[the study of a defect (r2SCAN+rVV10, against HSE06's band edges)] La2HfSe5 (space group Pnma, orthorhombic), Ca_La: formation energy of the defect with the Fermi level at mid-gap, under growth conditions that favour it = 0.08 eV
[the study of adsorption in HSE06 (starting from r2SCAN's structures)] Zn2InGaO5 (space group P63/mmc, hexagonal), (11-20) face: H adsorption energy (HSE06) = -0.418 eV
[HSE06 hybrid DFT] Zr2InN (space group R-3m, rhombohedral): calculated energy gap = 0.0 eV
[HSE06 hybrid DFT] Ca3La4O9 (space group Cc, monoclinic): calculated min. direct gap = 5.45 eV
[r2SCAN+rVV10] Ni4Pt5 (space group I4/mmm, tetragonal), (001) face: work function Φ = 5.6 eV
[r2SCAN meta-GGA] W15FeB16 (space group C2, monoclinic), dilute Fe impurity: impurity solution enthalpy = 0.00 eV, enthalpy of solution of the dopant at saturation = 0.44 eV, change in supercell volume induced by a single dopant atom = -2.8 Å^3, binding energy of the impurity-vacancy pair = -0.20 eV
[HSE06 hybrid DFT] ordered CdSnSb1.5As0.5 (space group C2, monoclinic): calculated energy gap = 0.2 eV
[DFT-LDA] ordered ZnTe0.2Se0.8 (space group I-4, tetragonal), (130) face: E_surf = 0.6 J m-2
[r2SCAN+rVV10] Zr3N2 (space group Fddd, orthorhombic), (013) face: E_surf = 1.9 J m-2
[r2SCAN meta-GGA] NaCaSiO3(OH) (space group P21): crystal density = 2.80 g/cm3, energy above the lowest-energy combination of other phases = -8 meV/atom, cohesive energy of the solid = 5.32 eV atom⁻¹
[r2SCAN+rVV10] MgAl2Te4 (space group I-4), (101) surface (remark: may be polar): E_surf = 0.5 J m-2
[r2SCAN meta-GGA] ZrCuSiAs-type LaMnAsO (space group P4/nmm, tetragonal): total magnetic moment per atom = 0.0 Bohr magnetons per atom